| compound | symmetry | method | remark | enthalpy of mixing ΔH_mix from the P3m1 end members GeSSe and SnSSe [meV per atom] |
|---|---|---|---|---|
| trigonal SnGe2S3Se3 | P31m | HSEsol | doubtful: it includes the strain energy of another functional's geometry | 11.85 |